DFT results

We ran PBEsol+DMFT on a (001) slab of NiAu₂ [C2/m, no. 12] (13.4 Å thick layer) and found that its maximum dynamically screened moment of a d shell in the paramagnetic state is 0.471 μB, its largest equal-time local magnetic moment of any d shell is 1.018 μB and its quasiparticle mass enhancement is 2.746. When a (112̄0)-oriented slab of KScSe₂ (approximately 14 Å thick, indexed in the unit cell of the ordered structure) is calculated with TASK, the ionization energy is 4.49 eV. When Zr on the Lu site in SrLuCuSe₃ [Cmcm, no. 63] (substituted fraction x = 1/6) is calculated with r2SCAN+D3(BJ), the total spin moment per cell is 1 μB and the maximum site-projected spin moment is 0.573 μB. When a (112̄0) slab of Sc₄Ru₂PdGa [R3̄m, no. 166] (9.1 Å thick layer) is calculated with DFT-r2SCAN, the work function φ is 3.78 eV.